ordered ZrSi₀.₅Ge₀.₅ [Pmmm, #47] / DFT (r2SCAN) (remark: without LO-TO splitting) / highest optical phonon frequency at Γ: 323 cm⁻¹
Ta3PtSi4 [Pm], +2% biaxial strain in the (001) plane, other dimensions held / DFT (PBEsol) / density of states within about 0.2 eV of the Fermi energy: 0.524 states/eV per atom / strain energy: 15.39 meV per atom / avg. in-plane stress (+ = tension): 7.692 GPa